Computed values

A neutral H vacancy (2-fold site) in Rb2CrH5 (space group P4/mmm) (32-atom cell, from the pure elements) was studied in DFT-PBEsol (remark: not the ground state), where its formation energy equals 0.91 eV.
Within DFT-HSE06, neutral Laᵢ in ScLa₂Ge₂ (space group P4/mbm) (30-site supercell, all Δμ = 0 relative to the elemental phases) (remark: doubtful: it includes the strain energy of another functional's geometry) is found to have a formation energy of 3.99 eV.
Neutral Hᵢ in CsGeO₆I (space group P312) (27-site supercell, all Δμ = 0 relative to the elemental phases) was studied in DFT (LDA) (remark: doubtful: it includes the strain energy of another functional's geometry), where its formation energy equals -0.42 eV.
Within MS0, a neutral Pb interstitial in PbCl2 (space group Fm-3m) (24-atom cell, Pb-rich) (remark: doubtful: it includes the strain energy of another functional's geometry) is found to have a formation energy of 2.81 eV.
A neutral Ti vacancy (site 3 of 3) in TaTi5O12 (space group C2/m) (36-atom cell, from the pure elements) was studied in WC (remark: doubtful: it includes the strain energy of another functional's geometry), where its formation energy equals 9.50 eV.
Neutral V_Sb in Ba₃NaSbO₆ (space group R3̄c) (44-site supercell, all Δμ = 0 relative to the elemental phases) was studied in TPSS (remark: doubtful: it includes the strain energy of another functional's geometry), where its formation energy equals 11.64 eV.
Neutral Liᵢ in YGe₂TaO₈ (space group I4̄) (24-site supercell, all Δμ = 0 relative to the elemental phases) was studied in MACE-MPA-0+D3(BJ) (machine-learned potential), where its formation energy equals -1.08 eV.
Within DFT-PBEsol, neutral V_N (next to 2 Mo and 4 W) in Mo₃WN₂ (space group P4̄m2) (24-site supercell, all Δμ = 0 relative to the elemental phases) is found to have a formation energy of 0.91 eV.